With BEEF-vdW, we obtain for the (110) facet of Ta5Pt [C2/m, #12] (12.7 Å thick film) (remark: doubtful: it includes the strain energy of another functional's geometry) a surface energy of 2.83 J/m².